formula  symmetry  method  remark  highest optical phonon frequency at Γ [cm^-1]
Cs2CeCl6  Fm-3m  r2SCAN  without LO-TO splitting  287